Calculated properties

compound, symmetry, system, theory, remark, result
monoclinic V₃Ti₅C₂N₂, Cm, "(010) facet, slab thickness = 10.2 Å", PBEsol+DMFT, -, max. long-lived d moment (PM state) 1.685 μ_B; max. d-shell μ_inst 2.441 μ_B
TlVF₂, -, "slab cut parallel to the (112̄0) plane, around 10 Å in thickness, indices relative to the ordered structure's axes, outermost Tl exchanged for Al", PBEsol+DMFT, -, max. long-lived d moment (PM state) 2.986 μ_B; max. d-shell μ_inst 3.016 μ_B
ZrTi2TaN, P4/mmm, -, PBEsol+DMFT, -, max. long-lived d moment (PM state) 0.085 μ_B; max. d-shell μ_inst 1.548 μ_B; effective mass enhancement 1.093
trigonal Co₃Fe₂, P3m1, "Al_Fe (site 1 of 4), 25% Al-doped", PBEsol+DMFT, -, max. long-lived d moment (PM state) 0.911 μ_B; max. d-shell μ_inst 2.030 μ_B
Mn2Sb2O7, Fd-3m, "S substituting for O (4-fold site), 1 in 28", PBEsol+DMFT, not the ground state, max. long-lived d moment (PM state) 4.896 μ_B; max. d-shell μ_inst 4.906 μ_B
V₄N₃, -, "slab cut parallel to the (100) plane, thickness t ≈ 8 Å", PBEsol+DMFT, -, max. long-lived d moment (PM state) 0.329 μ_B; max. d-shell μ_inst 1.820 μ_B; effective mass enhancement 1.373
hafnium disilicide (HfSi₂), -, "slab cut parallel to the (0001) plane, thickness ≈ 11 Å, V substituted for the outermost Hf", PBEsol+DMFT, -, max. long-lived d moment (PM state) 0.901 μ_B; max. d-shell μ_inst 2.128 μ_B; effective mass enhancement 1.488
TiTaCoRuAl4, Pmm2, -, PBEsol+DMFT, -, max. long-lived d moment (PM state) 0.156 μ_B; max. d-shell μ_inst 1.618 μ_B; effective mass enhancement 1.140